Task: estimate the MACE-MPA-0 (machine-learned potential) result for Cu on the Mn site (4-fold site) in tetragonal NiMn5S8 (space group I-4m2) (site fraction 1/10).
Answer: substitution energy 0.01 eV

Q: What does r2SCAN give for Ru on the Rh site in hexagonal Rh3W (space group P63/mmc) (site fraction 1/18)?
A: The substitution energy is 0.11 eV.

Task: estimate the SevenNet-0 (machine-learned potential) result for As substituting for O in CdO (space group Fm-3m) (1 in 16).
Answer: substitution energy 3.36 eV

Task: estimate the r2SCAN+rVV10 result for Se on the O site in 3R-copper indium oxide (site fraction 1/14).
Answer: substitution energy 3.42 eV